Pb3STe2 (space group Immm); hybrid DFT (HSE06); formation energy -0.46 eV per atom
C4MnNS5 (space group C2/c), at 4 GPa; rVV10; lattice constant a 12.05 Å; lattice constant b 6.720 Å; lattice constant c 10.35 Å; density 2.333 g/cm³; mean distance to the nearest neighbour 1.561 Å; shortest distance from Mn to its first shell of neighbours 1.698 Å
Ba<sub>2</sub>La<sub>2</sub>Cu<sub>2</sub>Se<sub>3</sub>S<sub>3</sub> (space group Pm, monoclinic); DFT-PBEsol; hole mass (harmonic mean over directions) 1.340 m_e
OsS<sub>2</sub>Br<sub>12</sub> (space group C2/m, monoclinic), under an applied pressure of 0.5 GPa; r2SCAN+rVV10; largest spin moment on one atom 1.291 μB
MoRu<sub>2</sub>Ni (space group P4/mmm, tetragonal), uniaxial strain ∥ [100]: +1.6%, transverse dimensions constant; DFT-PBEsol; calculated band gap 0.00 eV
YTaN<sub>2</sub>O (space group P4mm, tetragonal), under an applied pressure of 5 GPa; TASK; mean electron effective mass 0.25 electron masses
WMoC (space group Pca21), +0.8% uniaxial strain along [001]; DFT (r2SCAN); lattice constant a 6.065 Å; lattice constant b 4.710 Å; lattice constant c 5.256 Å; density 12.91 g/cm³; mean distance to the nearest neighbour 2.106 Å; shortest distance from C to its first shell of neighbours 2.104 Å
InSiO<sub>3</sub> (space group P-31m, trigonal); DFT (LDA); mean electron effective mass 0.31 electron masses
Pd<sub>3</sub>Al (space group P6<sub>3</sub>/mmc, hexagonal); MACE-MPA-0 (machine-learned potential); bulk modulus 154 GPa
Nb<sub>2</sub>Sn<sub>3</sub>S<sub>10</sub> (space group C2/m, monoclinic), +1.5% shear, axes [010] and [100]; r2SCAN+D3(BJ); mean distance to the nearest neighbour 2.441 Å; shortest distance from Nb to its first shell of neighbours 2.308 Å; longest distance from Nb to its first shell of neighbours 2.669 Å
Cd<sub>6</sub>Si<sub>2</sub>NF (space group Fm-3m, cubic); DFT (r2SCAN); volume 19.4 Å³ per atom
InGaN2 (space group P-3m1); hybrid DFT (HSE06); onset of strong absorption (10 per μm) 3.797 eV; reflectance at 589 nm 23.21 %; refractive index at 589 nm 2.859; extinction coefficient at 589 nm 0.015; refractive index at 193 nm 3.331; extinction coefficient at 193 nm 1.981